Q: What does r²SCAN+rVV10//rev-vdW-DF2 give for the reaction Si2H6* → 2 SiH3* on Ni/Si-terminated NiSi(111) precovered with 1.3 iPr-amd per nm² (1.54 nm² cell, iPr-amd: N,N'-diisopropylacetamidinate) (remark: the same calculation in rev-vdW-DF2 missed its lab check on clean surfaces' barriers; it binds differently on the clean surface; the clean surface's cell may differ in width)?
A: The difference in gas-referenced transition-state energy between the covered and clean surfaces (covered − clean) is 0.03 eV.

Q: What does DFT (r2SCAN) give for (La, Nb):ZrO2, antipolar orthorhombic Pbca, La/(all cations) = 6.25%, Nb/(all cations) = 6.25% (film constrained in plane to the (001) net of the polar phase, biaxially strained by -2%, own lowest-energy orientation, alloy modeled by one Zr28La2Nb2O64 SQS) (remark: not checked against measurements)?
A: The shortest axis of the pseudocubic unit cell is 5.006 angstrom, the intermediate edge length of the pseudocubic cell is 5.206 angstrom and the largest of the three pseudocubic cell lengths is 5.292 angstrom.

Q: What does DFT (r2SCAN) give for an oxygen–chlorine defect pair (O(i)–Cl(C)) in 4H-silicon carbide [P6_3mc] (4H, q = +3, C site (4 × Si at 1.88–1.90 Å)) (remark: such values missed their lab check)?
A: The initial-state shift in C 1s core-electron binding energy (ΔCEBE) from its perfect-crystal value, for a single atom 2.8 Å from the defect center is 1.54 eV, the initial-state shift in Si 2p core-electron binding energy (ΔCEBE) from its perfect-crystal value, for a single atom 2.9 Å from the defect center is 0.96 eV, the initial-state shift in Si 2p core-electron binding energy (ΔCEBE) from its perfect-crystal value, for a single atom 3.1 Å from the defect center is 1.15 eV, the initial-state shift in C 1s core-electron binding energy (ΔCEBE) from its perfect-crystal value, for a single atom 3.1 Å from the defect center is 1.43 eV, the initial-state shift in C 1s core-electron binding energy (ΔCEBE) from its perfect-crystal value, for a single atom 3.2 Å from the defect center is 1.37 eV and the initial-state shift in Si 2p core-electron binding energy (ΔCEBE) from its perfect-crystal value, for a single atom 3.4 Å from the defect center is 1.96 eV.

Q: What does ωB97M-V//r²SCAN+rVV10 give for the ligand transfer F* + HCOOH → HCOO* + HF, which hands HCOO to a top Zr atom (originally bonded to 5 F and 3 O) on F-covered monoclinic ZrO2(-111), 18.0 F atoms/nm² (1.33 nm² surface cell) (remark: not checked against measurements; the product has a lower form; the starting site has a lower form; the surface is metastable, as it has a lower form)?
A: The reaction energy from the separated reactants to the separated products is 0.14 eV and the desorption energy (E_des) of the gas-phase product is 0.52 eV.

Task: estimate the DFT (r2SCAN) result for a Zn atom (bonded to 4 O; 3.58 Å from the defect) at an O vacancy with one H 2.1 Å away (charge -1; as H on metal; the missing O was bonded to 1 Ga and 2 Zn; the metals nearest to the vacant site are Zn at 1.4 Å, Ga at 1.6 Å, Zn at 2.8 Å, Zn at 3.4 Å and Zn at 3.6 Å) in amorphous InGaZnO4 (remark: such values missed their lab check; a learned potential made the glass; metals trap two of the electrons, and in HSE06 such forms are almost never as stable as charge +1).
Answer: electric quadrupole interaction constant C_Q(⁶⁷Zn) 44.5 MHz and electric field gradient asymmetry parameter 0.43

Task: estimate the r²SCAN molecular dynamics result for one impact of a neutral 50 eV Ar atom on adsorbate-free MgO(100) (0° (normal) incidence, 0.62 Å from O and 1.48 Å from Mg, both at zero depth, 0 K, depth below the topmost host atom, negative for positions above it) (remark: one trajectory, not a mean).
Answer: slab KE at t = 306.1 fs 9.25 eV and slab KE at t = 348.1 fs 8.64 eV

Q: What does DFT (r2SCAN) give for a Ga atom (neighbours O at 1.84, 1.84 and 1.87 Å; H at 1.60 Å; nearest metal Zn at 2.97 Å; 1.6 Å from the defect) at an O vacancy holding one H (charge +1; as H on metal; the missing O was bonded to 3 Ga; nearest metals Ga at 1.9 Å, Ga at 2.0 Å, Ga at 2.3 Å, Ga at 3.4 Å and Ga at 3.4 Å) in amorphous Ga-Zn oxide (Ga:Zn = 5:1) (remark: such values missed their lab check; a learned potential made the glass)?
A: The ⁷¹Ga C_Q is 22.4 MHz and the electric field gradient asymmetry parameter is 0.56.

Task: estimate the optB88-vdW//rev-vdW-DF2 result for the reaction Ru(C2H5)Cp(CO)2* → Ru(C2H5)(CO)2* + (Cp)* on Ru(0001) precovered with 5.0 C2H5 per nm² (surface cell area 1.59 nm²) (remark: the same calculation in rev-vdW-DF2 missed its lab check on clean surfaces' barriers; the layer rearranges into a higher form than its reference, and a lower one may exist; the search may have missed a lower arrangement of the layer; only an estimate, as no saddle converged).
Answer: forward barrier Ea,fwd, referenced to the adsorbed reactant 1.88 eV and transition-state energy relative to the gas-phase reactant 0.51 eV